Relaxed structures from a DFT study of these cases:
- an O vacancy with 2 N in place of 2 O beside it near the interface of amorphous Al2O3 on ZnO(11-20)
- an O vacancy near the interface of amorphous Al2O3 on ZnO(11-20)

They can include metastable forms and reference structures, such as a clean host or a free molecule. Learned potentials proposed many of the starting structures, and made any amorphous part.

A periodic cell (Al50N2O136Zn64, charge +4), relaxed in r2SCAN:
252
Lattice="11.2082 0 0 0 10.4233 0 0 0 24.4161" pbc="T T T"
Zn 7.479 2.576 0.3
O 9.635 1.686 0.63
Zn 3.823 5.103 0.637
O 3.911 7.106 0.567
O 7.554 9.985 0.606
Zn 9.54 10.147 0.575
Zn 1.963 7.846 0.747
Zn 1.873 2.562 0.842
O 1.88 4.555 0.814
Zn 7.64 7.866 0.839
Zn 3.741 0.009 0.948
O 3.778 2.007 0.891
O 7.558 4.455 0.871
Zn 9.3 5.161 0.917
O 9.458 7.184 0.87
O 1.994 9.741 0.854
O 6.719 2.032 2.238
Zn 6.732 0.078 2.301
Zn 10.35 2.502 2.255
O 4.747 4.622 2.321
Zn 6.636 5.196 2.339
Zn 4.826 7.772 2.257
O 10.386 9.735 2.33
O 1.032 1.926 2.443
Zn 4.883 2.659 2.408
O 10.419 4.495 2.38
O 6.686 7.171 2.405
Zn 10.486 7.779 2.416
O 4.883 9.762 2.357
Zn 1.027 10.372 2.372
Zn 1.045 5.212 2.479
O 1.133 7.164 2.455
O 9.484 1.966 3.938
Zn 7.63 2.627 3.865
O 3.941 7.209 3.942
O 7.635 9.794 3.909
Zn 9.497 10.417 3.927
O 3.932 1.972 3.986
Zn 2.058 2.58 3.986
O 2.061 4.556 4.006
O 7.611 4.6 3.978
Zn 3.903 5.234 3.979
Zn 9.486 5.182 3.978
O 9.51 7.158 4.014
Zn 2.082 7.846 4.011
Zn 7.652 7.813 3.986
O 2.067 9.812 3.977
Zn 3.94 10.414 3.967
Zn 6.752 0.019 5.543
O 6.752 1.998 5.538
Zn 10.48 2.606 5.502
O 10.483 9.798 5.523
Zn 1.134 0.014 5.579
O 1.135 1.986 5.624
Zn 4.886 2.629 5.573
O 4.876 4.606 5.577
O 10.487 4.583 5.559
Zn 1.141 5.219 5.607
Zn 6.739 5.231 5.613
O 1.153 7.196 5.626
O 6.754 7.205 5.634
Zn 4.891 7.827 5.556
Zn 10.493 7.822 5.578
O 4.895 9.802 5.564
Zn 9.571 0.016 7.138
O 9.576 1.99 7.146
Zn 7.715 2.627 7.131
O 7.711 9.815 7.148
Zn 3.976 0.022 7.172
O 3.98 2.001 7.202
Zn 2.115 2.627 7.204
O 2.13 4.6 7.181
O 7.708 4.606 7.22
Zn 3.988 5.239 7.218
Zn 9.569 5.24 7.16
O 3.995 7.217 7.211
O 9.582 7.211 7.216
Zn 2.126 7.843 7.207
Zn 7.719 7.839 7.225
O 2.114 9.817 7.164
Zn 10.556 2.649 8.695
O 10.551 4.618 8.748
O 10.54 9.813 8.734
Zn 1.184 0.047 8.765
Zn 6.808 0.026 8.768
O 6.831 2.006 8.79
Zn 4.966 2.649 8.77
O 4.972 4.623 8.816
Zn 1.216 5.24 8.789
Zn 10.567 7.839 8.79
Zn 4.971 7.858 8.798
O 4.95 9.831 8.764
O 1.209 2.028 8.872
Zn 6.824 5.248 8.861
O 1.225 7.218 8.856
O 6.841 7.221 8.897
Zn 9.604 0.019 10.322
O 9.613 2.003 10.33
Zn 7.77 2.699 10.345
O 2.249 4.63 10.338
Zn 9.607 5.235 10.341
O 2.163 9.848 10.327
Zn 4.014 0.07 10.357
O 4.104 2.052 10.424
Zn 2.248 2.656 10.425
O 9.654 7.208 10.446
Zn 2.264 7.886 10.382
O 7.757 9.784 10.378
O 7.737 4.665 10.538
Zn 4.121 5.261 10.462
O 4.123 7.237 10.461
Zn 7.779 7.811 10.504
Zn 10.78 2.471 11.751
O 10.71 4.501 11.799
Zn 6.805 0.019 11.938
Zn 1.338 5.323 11.925
O 4.979 9.836 11.944
O 10.584 9.926 11.945
O 6.883 2.047 12.031
Zn 10.62 7.861 11.995
Zn 1.314 10.371 12.033
Zn 4.97 2.689 12.094
O 1.342 7.316 12.099
Zn 5.004 7.836 12.136
O 1.382 1.936 12.177
O 5.064 4.706 12.17
Zn 7.022 5.186 12.345
O 6.963 7.225 12.382
O 2.478 4.333 13.198
O 2.65 9.542 13.191
O 3.818 1.706 13.341
O 9.368 1.477 13.421
O 3.801 6.916 13.419
Al 7.824 2.354 13.496
N 8.353 4.158 13.526
Al 10.215 4.577 13.501
Al 2.309 7.876 13.546
O 7.779 9.77 13.504
Al 4.156 10.402 13.512
Al 2.327 2.602 13.642
Al 4.013 5.154 13.634
Al 9.669 9.967 13.558
Al 7.873 7.968 13.735
N 9.716 8.031 13.75
O 0.11 3.25 14.114
O 0.244 5.738 14.098
O 11.128 0.139 14.575
O 5.338 9.878 14.612
Al 10.596 1.787 14.67
O 4.819 4.069 14.784
O 6.865 1.829 14.857
O 9.031 4.554 14.904
Al 10.924 7.221 14.857
O 1.234 8.159 14.981
Al 1.233 4.586 15.14
Al 6.827 0.011 15.301
O 2.221 3.075 15.43
O 7.524 7.537 15.448
O 2.756 5.558 15.563
O 2.383 0.335 15.829
Al 0.997 9.784 15.773
O 8.675 9.995 15.825
Al 6.016 3.074 15.897
Al 3.627 4.013 16.147
O 6.705 4.781 16.223
O 9.932 2.088 16.261
Al 6.377 6.514 16.404
O 4.947 7.549 16.389
Al 9.696 3.85 16.49
O 0.052 4.657 16.501
O 10.246 7.108 16.452
Al 8.877 8.241 16.451
O 4.423 2.5 16.754
Al 3.423 6.617 17.007
O 6.33 10.287 17.043
Al 9.575 0.514 17.072
Al 3.219 1.219 17.052
O 11.023 9.861 17.219
O 7.034 2.635 17.346
O 4.33 5.122 17.465
O 1.684 6.702 17.646
Al 4.994 8.941 17.691
Al 7.211 4.472 17.909
Al 0.097 5.93 17.859
O 8.992 4.345 18.027
O 3.928 10.312 18.014
O 7.067 6.452 18.058
O 8.824 8.616 18.146
Al 6.95 1.099 18.195
O 8.672 0.78 18.538
O 2.135 1.482 18.533
O 3.773 7.743 18.457
Al 10.769 8.942 18.822
O 2.677 4.026 19.025
Al 7.503 7.877 19.034
Al 4.384 4.404 19.089
O 0.218 4.573 19.078
O 10.691 7.155 19.121
Al 2.187 7.528 19.131
Al 1.238 2.938 19.194
O 6.084 8.935 19.205
O 10.793 2.226 19.334
O 6.124 4.04 19.256
O 1.442 9.122 19.275
Al 2.707 10.378 19.299
Al 9.863 3.827 19.589
O 6.244 1.316 19.906
Al 9.609 1.182 20.135
O 8.566 2.69 20.296
O 10.24 9.861 20.267
Al 6.879 2.997 20.504
O 2.051 6.498 20.493
Al 5.655 10.116 20.478
Al 9.806 6.793 20.632
O 8.111 7.506 20.622
O 3.845 10.166 20.721
Al 2.343 4.698 20.794
O 4.162 4.639 20.854
O 9.482 5.069 20.872
O 1.572 3.017 20.979
O 6.843 4.264 21.792
O 10.973 7.45 21.809
O 6.601 9.529 21.866
O 10.116 1.149 22.023
Al 10.812 9.886 21.99
O 1.329 0.082 22.068
Al 5.271 4.983 22.154
O 5.424 6.739 22.211
Al 1.559 6.989 22.172
Al 7.076 7.645 22.194
Al 1.581 1.888 22.275
Al 8.598 4.816 22.438
Al 3.084 10.017 22.386
O 1.899 5.201 22.474
O 2.875 8.173 22.587
O 3.25 1.506 22.76
O 8.41 6.602 22.897
O 8.703 3.223 23.174
Al 10.093 2.236 23.422
Al 4.539 7.832 23.439
O 10.118 9.119 23.448
O 0.653 2.709 23.593
O 4.641 4.081 23.565
O 10.302 5.164 23.617
Al 10.187 7.243 23.561
O 4.478 9.721 23.604
Al 6.332 10.064 23.618
O 6.096 1.475 23.671
Al 4.527 2.308 23.7
Al 0.845 4.964 23.825
O 6.358 8.16 23.869
O 0.822 6.884 23.969

A periodic cell (Al50N2O136Zn64, charge +2), relaxed in r2SCAN:
252
Lattice="11.2082 0 0 0 10.4233 0 0 0 24.4161" pbc="T T T"
Zn 7.562 2.723 0.248
O 7.601 4.721 0.531
O 3.952 7.179 0.545
O 9.706 1.767 0.614
Zn 3.831 5.179 0.643
O 7.576 10.09 0.6
Zn 9.57 10.242 0.648
Zn 1.888 2.635 0.822
O 1.876 4.636 0.793
Zn 2.014 7.931 0.819
O 2.009 9.832 0.821
O 3.801 2.091 0.859
O 9.484 7.335 0.884
Zn 7.648 7.999 0.852
Zn 3.755 0.087 0.961
Zn 9.34 5.313 1.036
O 6.769 2.146 2.156
Zn 6.684 5.228 2.166
Zn 6.749 0.181 2.309
Zn 10.378 2.538 2.287
O 4.782 4.67 2.28
Zn 4.852 7.83 2.279
Zn 1.06 0 2.379
O 1.065 1.986 2.42
Zn 4.908 2.704 2.401
O 10.434 4.537 2.41
O 6.705 7.218 2.358
O 4.909 9.823 2.351
O 10.408 9.805 2.381
Zn 1.063 5.247 2.512
O 1.142 7.198 2.465
Zn 10.508 7.856 2.478
Zn 7.638 2.654 3.851
O 7.601 4.628 3.871
O 3.936 7.22 3.921
O 7.626 9.817 3.896
Zn 9.491 0.01 3.991
O 3.943 1.982 3.951
O 9.49 1.986 3.95
Zn 2.063 2.585 4.005
O 2.074 4.564 4.023
Zn 3.924 5.243 3.954
Zn 9.474 5.195 4.023
O 9.499 7.172 4.019
Zn 7.634 7.828 3.972
O 2.057 9.821 4.006
Zn 3.93 10.421 3.971
Zn 2.076 7.853 4.053
O 6.739 1.979 5.503
Zn 6.725 5.203 5.529
Zn 6.725 10.419 5.538
O 1.12 1.961 5.622
Zn 4.869 2.599 5.572
Zn 10.458 2.575 5.555
O 4.859 4.577 5.561
O 10.466 4.553 5.589
Zn 1.123 5.188 5.627
O 1.12 7.167 5.643
O 6.721 7.179 5.598
Zn 4.86 7.805 5.564
Zn 10.461 7.801 5.607
O 4.863 9.781 5.578
O 10.447 9.779 5.597
Zn 1.106 10.408 5.613
Zn 7.676 2.572 7.122
O 3.939 1.945 7.185
O 9.539 1.935 7.194
Zn 2.071 2.569 7.228
O 2.081 4.545 7.225
O 7.665 4.552 7.161
Zn 3.943 5.179 7.186
Zn 9.535 5.17 7.195
O 9.522 7.145 7.216
O 3.929 7.156 7.193
Zn 7.657 7.78 7.21
O 2.047 9.756 7.227
O 7.656 9.757 7.152
Zn 3.912 10.39 7.175
Zn 9.519 10.381 7.223
Zn 2.062 7.779 7.251
O 6.764 1.926 8.772
Zn 10.501 2.517 8.79
Zn 4.895 2.558 8.779
O 4.892 4.536 8.81
O 10.499 4.497 8.791
Zn 1.153 5.143 8.835
Zn 6.753 5.164 8.781
Zn 4.868 7.773 8.798
Zn 10.479 7.781 8.79
O 4.854 9.746 8.791
Zn 1.107 10.376 8.83
Zn 6.723 10.366 8.76
O 1.167 1.931 8.878
O 1.13 7.125 8.892
O 6.734 7.138 8.862
O 10.449 9.752 8.861
Zn 7.741 2.526 10.329
O 4 1.928 10.414
O 2.111 4.508 10.443
O 7.691 4.508 10.414
Zn 3.977 5.138 10.414
Zn 9.558 5.119 10.357
O 3.946 7.117 10.434
O 9.529 7.088 10.382
O 2.015 9.726 10.447
O 7.675 9.722 10.36
Zn 3.877 10.369 10.365
O 9.601 1.887 10.456
Zn 2.123 2.513 10.49
Zn 2.089 7.764 10.465
Zn 7.675 7.754 10.458
Zn 9.552 10.31 10.529
Zn 10.612 2.468 12.018
O 10.572 4.5 12.005
Zn 10.478 7.653 11.988
O 4.885 9.746 11.952
Zn 6.756 10.32 11.99
O 6.834 1.949 12.056
Zn 4.877 2.482 12.081
O 4.948 4.503 12.107
Zn 1.26 5.11 12.099
Zn 6.86 5.054 12.094
Zn 4.836 7.746 12.061
O 1.262 1.825 12.188
O 6.687 7.037 12.216
O 10.446 9.627 12.194
Zn 1.144 10.254 12.165
O 1.213 7.126 12.264
O 7.885 9.354 13.22
O 2.593 9.405 13.266
O 3.694 1.614 13.389
O 2.435 4.188 13.383
O 8.213 4.212 13.402
O 3.732 6.762 13.436
N 9.318 6.915 13.433
O 9.373 1.675 13.475
Al 7.808 2.488 13.453
Al 9.776 5.115 13.48
Al 4.093 10.319 13.529
Al 4.004 5.007 13.566
Al 7.631 7.649 13.61
Al 2.265 7.736 13.609
Al 2.148 2.434 13.763
Al 9.534 9.691 13.896
O 0.465 2.832 14.453
O 5.425 9.975 14.54
O 0.029 5.359 14.564
N 9.736 7.893 14.611
O 11.088 10.41 14.607
Al 10.51 1.627 14.833
O 6.829 1.979 14.819
O 4.892 4.259 14.883
O 1.357 7.988 15.175
Al 6.795 0.204 15.332
Al 11.138 6.944 15.328
O 7.268 7.216 15.302
Al 1.193 4.224 15.468
O 8.573 10.29 15.45
O 2.503 2.915 15.739
O 2.372 0.311 15.778
O 2.606 5.458 15.847
Al 1.016 9.711 15.774
Al 6.15 3.146 15.981
Al 3.752 4.11 16.263
O 6.898 4.756 16.267
Al 8.736 7.437 16.349
O 4.848 7.659 16.335
Al 6.118 6.373 16.439
O 10.007 1.734 16.494
O 10.253 6.533 16.792
Al 3.172 1.444 16.866
O 4.633 2.645 16.916
O 6.364 0.027 17.041
Al 3.354 6.708 17.034
O 0.372 4.138 17.081
Al 9.353 10.381 17.07
O 11.061 9.638 17.223
O 7.272 2.67 17.389
O 4.598 5.366 17.45
Al 10.248 3.071 17.542
O 8.655 8.716 17.595
Al 5 9.079 17.604
O 1.651 6.806 17.827
O 3.936 0.036 17.867
Al 7.481 4.455 17.909
O 7.299 6.576 17.863
Al 7.017 1.182 18.244
Al 0.109 5.898 18.157
O 9.215 4.341 18.289
O 2.166 1.613 18.449
O 3.864 7.84 18.459
O 8.701 0.688 18.603
O 2.806 4.208 18.885
Al 7.566 8.059 18.856
Al 11.105 8.981 18.91
Al 1.393 3.097 19.105
Al 4.543 4.527 19.075
O 6.13 9.085 19.123
Al 2.84 0.141 19.226
O 10.815 2.401 19.15
O 10.615 7.289 19.246
Al 2.357 7.654 19.224
O 6.301 4.173 19.253
O 1.63 9.249 19.326
O 0.372 4.732 19.551
O 6.317 1.451 19.93
Al 9.937 4.008 19.953
Al 9.685 1.214 20.103
O 10.391 9.943 20.21
O 8.685 2.733 20.366
O 8.086 7.718 20.489
Al 5.73 10.235 20.454
Al 6.994 3.12 20.569
O 2.172 6.639 20.553
Al 2.332 4.814 20.748
O 3.931 10.296 20.666
O 4.2 4.732 20.816
Al 9.72 6.996 20.811
O 1.734 3.021 20.874
O 9.443 5.254 21.059
O 6.879 4.368 21.85
O 11.054 7.715 21.821
O 6.654 9.658 21.842
O 10.243 1.208 21.939
O 1.42 0.151 22.034
Al 10.927 9.908 21.986
Al 5.295 5.083 22.149
Al 7.095 7.809 22.138
Al 1.66 1.957 22.234
O 5.471 6.843 22.174
Al 1.613 7.109 22.21
O 1.82 5.269 22.423
Al 3.167 10.116 22.366
O 2.954 8.276 22.564
O 3.324 1.589 22.719
Al 8.621 4.956 22.698
O 8.553 6.888 22.768
O 8.806 3.254 23.094
Al 10.159 2.259 23.392
Al 4.594 7.931 23.443
O 0.705 2.765 23.527
O 4.621 4.181 23.531
O 10.192 9.285 23.492
O 6.143 1.593 23.619
Al 10.249 7.431 23.623
O 4.535 9.823 23.594
Al 6.374 10.186 23.617
Al 4.569 2.403 23.686
O 10.291 5.329 23.673
Al 0.835 5.095 23.835
O 6.407 8.264 23.826
O 0.879 7.004 23.961

A periodic cell (Al50N2O136Zn64, charge +2), relaxed in r2SCAN:
252
Lattice="11.2082 0 0 0 10.4233 0 0 0 24.4161" pbc="T T T"
Zn 7.489 2.652 0.284
O 9.651 1.707 0.627
O 3.894 7.134 0.551
O 7.546 10.027 0.594
Zn 9.535 10.175 0.606
O 7.535 4.556 0.747
Zn 3.804 5.13 0.659
Zn 1.843 2.586 0.826
O 1.854 4.588 0.799
Zn 1.954 7.887 0.797
O 1.963 9.788 0.791
Zn 3.714 0.022 0.946
O 3.752 2.028 0.87
O 9.45 7.241 0.885
Zn 7.62 7.91 0.858
Zn 9.283 5.212 0.97
O 6.716 2.048 2.21
Zn 6.729 0.095 2.306
Zn 10.35 2.505 2.262
O 4.733 4.618 2.313
Zn 6.638 5.179 2.292
Zn 4.825 7.771 2.265
O 10.393 9.737 2.336
O 4.879 9.761 2.329
O 1.037 1.938 2.438
Zn 4.876 2.653 2.394
O 10.42 4.496 2.386
O 6.68 7.172 2.4
Zn 10.488 7.787 2.446
Zn 1.035 10.377 2.357
Zn 1.045 5.202 2.509
O 1.131 7.153 2.473
Zn 7.63 2.607 3.845
O 9.486 1.941 3.939
O 3.947 7.182 3.949
O 7.64 9.763 3.893
Zn 9.501 10.39 3.936
O 3.937 1.942 3.977
Zn 2.064 2.549 3.992
O 2.067 4.525 4.024
O 7.611 4.574 3.959
Zn 3.912 5.207 3.985
Zn 9.482 5.153 3.996
O 9.512 7.128 4.032
Zn 2.087 7.82 4.032
Zn 7.648 7.779 3.985
O 2.072 9.785 3.97
Zn 3.945 10.382 3.956
O 6.755 1.946 5.529
Zn 10.491 2.559 5.491
O 10.502 9.743 5.523
Zn 6.763 10.392 5.524
O 1.147 1.939 5.641
Zn 4.892 2.578 5.564
O 10.499 4.532 5.575
O 4.883 4.554 5.585
Zn 1.153 5.168 5.629
Zn 6.751 5.176 5.595
O 6.763 7.15 5.646
Zn 4.902 7.776 5.561
Zn 10.506 7.769 5.585
O 4.905 9.75 5.555
Zn 1.151 10.387 5.576
O 1.168 7.145 5.657
O 9.584 1.918 7.143
Zn 7.724 2.557 7.105
O 7.736 9.738 7.129
Zn 9.595 10.367 7.127
O 3.989 1.938 7.212
Zn 2.126 2.564 7.213
O 2.14 4.535 7.222
O 7.725 4.532 7.219
Zn 4.001 5.174 7.214
Zn 9.588 5.165 7.176
O 9.602 7.134 7.239
O 4.014 7.151 7.237
Zn 2.145 7.779 7.224
Zn 7.739 7.764 7.223
O 2.132 9.754 7.177
Zn 3.993 10.384 7.152
Zn 10.574 2.563 8.669
O 10.578 9.72 8.726
Zn 6.837 10.363 8.728
O 6.835 1.917 8.779
Zn 4.974 2.571 8.772
O 4.989 4.545 8.83
O 10.575 4.529 8.78
Zn 1.239 5.159 8.829
Zn 6.848 5.166 8.841
Zn 10.599 7.749 8.789
Zn 5.006 7.778 8.802
O 4.978 9.751 8.754
Zn 1.213 10.398 8.767
O 1.225 1.955 8.911
O 1.258 7.137 8.9
O 6.868 7.132 8.916
O 9.619 1.88 10.304
Zn 7.786 2.601 10.313
O 7.804 9.647 10.331
O 2.197 9.755 10.339
Zn 9.642 10.326 10.301
Zn 4.037 10.413 10.315
O 4.092 1.964 10.435
O 2.263 4.564 10.415
Zn 9.663 5.122 10.388
Zn 4.128 5.204 10.439
Zn 2.307 7.793 10.405
Zn 2.248 2.589 10.467
O 7.783 4.564 10.524
O 9.696 7.095 10.465
O 4.173 7.174 10.503
Zn 7.809 7.667 10.535
Zn 10.819 2.395 11.673
Zn 6.83 10.292 11.84
O 10.784 4.395 11.857
O 5.016 9.764 11.921
O 10.676 9.797 11.919
O 6.818 2.068 11.994
Zn 1.393 5.204 12.048
Zn 10.682 7.697 11.99
Zn 1.398 10.325 12.027
Zn 4.901 2.602 12.113
O 1.391 1.862 12.236
O 5.052 4.615 12.16
O 1.391 7.222 12.161
Zn 5.1 7.736 12.171
Zn 6.996 4.934 12.29
O 7.027 7.11 12.402
O 8.175 0.085 13.247
O 2.732 9.486 13.224
O 9.483 2.428 13.332
O 3.806 1.663 13.44
Al 7.827 1.82 13.398
O 2.532 4.24 13.35
Al 9.727 9.719 13.449
O 3.842 6.858 13.455
Al 4.239 10.366 13.482
Al 10.235 4.377 13.551
Al 4.065 5.094 13.625
Al 2.353 7.83 13.575
N 8.483 5.141 13.701
Al 2.254 2.498 13.841
N 9.693 7.92 13.756
Al 8.098 6.992 13.864
O 0.251 5.631 14.197
O 0.415 3.17 14.31
O 10.883 0.177 14.508
O 5.518 9.892 14.51
Al 10.539 1.876 14.665
O 4.903 4.154 14.846
O 6.913 1.874 14.892
Al 10.949 7.153 14.885
O 9.041 4.388 14.963
O 1.189 8.217 14.95
Al 1.295 4.556 15.3
Al 6.778 0.103 15.469
O 7.522 7.393 15.512
O 2.121 0.612 15.609
O 2.385 3.104 15.727
O 2.768 5.613 15.678
Al 0.873 9.865 15.687
Al 6.113 3.137 15.939
O 8.517 9.967 15.852
O 9.879 2.107 16.269
Al 3.762 4.141 16.252
O 6.739 4.832 16.315
O 4.921 7.666 16.436
Al 8.825 8.219 16.449
Al 6.281 6.529 16.527
O 10.226 7.112 16.46
Al 9.68 3.889 16.58
O 0.076 4.635 16.633
O 4.541 2.586 16.829
Al 3.054 1.48 16.871
Al 9.481 0.523 17.049
O 6.228 0.022 17.142
Al 3.393 6.717 17.076
O 10.942 9.883 17.149
O 7.148 2.706 17.383
O 4.427 5.289 17.538
O 1.648 6.777 17.689
Al 4.908 9.072 17.704
O 3.706 10.375 17.731
Al 0.085 5.96 17.944
Al 7.24 4.537 18.001
O 9.025 4.457 18.111
O 8.777 8.639 18.136
O 7.008 6.496 18.16
Al 6.945 1.216 18.281
O 2.07 1.6 18.44
O 3.717 7.872 18.496
O 8.657 0.8 18.556
Al 10.707 8.983 18.803
O 2.693 4.116 18.984
Al 4.402 4.473 19.135
O 10.642 7.205 19.148
Al 7.448 7.956 19.065
Al 2.654 0.055 19.159
Al 1.233 3.024 19.189
O 0.243 4.656 19.208
Al 2.134 7.637 19.163
O 6.027 9.028 19.204
O 1.375 9.225 19.215
O 6.126 4.057 19.304
O 10.784 2.306 19.35
Al 9.866 3.895 19.677
O 6.229 1.387 19.965
Al 9.614 1.232 20.148
O 10.209 9.9 20.248
O 8.553 2.735 20.291
O 2.03 6.582 20.497
Al 5.623 10.185 20.506
Al 6.888 3.059 20.598
O 8.076 7.595 20.637
O 3.797 10.247 20.608
Al 9.756 6.864 20.686
Al 2.309 4.775 20.783
O 4.134 4.722 20.873
O 9.449 5.136 20.928
O 1.618 3.054 20.953
O 6.828 4.335 21.845
O 10.963 7.558 21.804
O 6.576 9.582 21.868
O 1.316 0.118 22.025
O 10.116 1.17 21.999
Al 10.803 9.897 21.979
Al 5.249 5.039 22.187
O 5.41 6.793 22.212
Al 1.537 7.059 22.185
Al 7.056 7.703 22.222
Al 1.577 1.921 22.252
Al 3.069 10.066 22.338
O 1.834 5.257 22.452
O 2.875 8.227 22.541
Al 8.62 4.872 22.55
O 3.251 1.538 22.714
O 8.425 6.696 22.891
O 8.717 3.223 23.126
Al 10.087 2.244 23.417
Al 4.519 7.888 23.44
O 10.102 9.177 23.453
O 6.08 1.526 23.636
O 0.646 2.714 23.566
O 4.588 4.115 23.558
O 10.277 5.236 23.629
Al 10.173 7.315 23.592
O 4.462 9.77 23.564
Al 6.318 10.119 23.63
Al 4.506 2.338 23.691
Al 0.817 5.053 23.838
O 6.335 8.211 23.877
O 0.815 6.957 23.961
